First-principles data

[PBE0-D3(BJ)] gaseous WCl5(SMe2): dipole moment μ = 5.74 D, HOMO level = -6.59 eV, computed HOMO-LUMO energy gap = 2.44 eV, ZPE = 222.3 kJ mol⁻¹, standard molar entropy S°_m(298 K) = 523 J/(mol K), harmonic frequency of the strongest IR band = 349 cm^-1
[PBE0-D3(BJ)] gaseous Fe(CO)4(N2): dipole moment μ = 0.82 D, HOMO level = -7.11 eV, computed HOMO-LUMO energy gap = 5.70 eV, ZPE = 113.2 kJ mol⁻¹, standard molar entropy S°_m(298 K) = 434 J/(mol K), harmonic frequency of the strongest IR band = 2100 cm^-1
[PBE0-D3(BJ)] gaseous TaCl4(SH): dipole moment μ = 0.65 D, HOMO level = -8.38 eV, computed HOMO-LUMO energy gap = 4.73 eV, ZPE = 39.9 kJ mol⁻¹, standard molar entropy S°_m(298 K) = 420 J/(mol K), harmonic frequency of the strongest IR band = 370 cm^-1
[rev-vdW-DF2] gaseous Ir2(C14H18)(CO)4 (C14H18 has SMILES CC1=C(C)C2=C(C)C(C)=C(C)C2=C1C), from the crystal with space group P21/c, 4 formula units per primitive cell: permanent dipole moment = 7.90 D, mean r(Ir–C) = 2.220 angstrom, mean bridged Ir-Ir distance = 2.971 Å
[ωB97M-V without VV10//ωB97X-D3(BJ)] gaseous CH2FCH2F, name: 1,2-difluoroethane: permanent dipole moment = 2.73 D, average static electronic dipole polarizability = 4.42 Å^3
[scalar-relativistic r2SCAN] isolated system of one neutral helium atom and one neutral yttrium atom, most stable electronic state found, plus sign indicates excess positive charge on the Y side: dipole moment at a separation of 0.3 Å = 0.28 D, dipole moment at a separation of 0.35 Å = 0.16 D, dipole moment at a separation of 0.4 Å = 0.04 D, dipole moment at a separation of 0.45 Å = 0.09 D, dipole moment at a separation of 0.5 Å = 0.26 D, dipole moment at a separation of 0.6 Å = 0.75 D
[ωB97X-D3(BJ)] gaseous TaHCl4: total dipole moment = 0.38 D
[ωB97X-D3(BJ)] gaseous W(SiH3)2(CO)5: total dipole moment = 1.61 D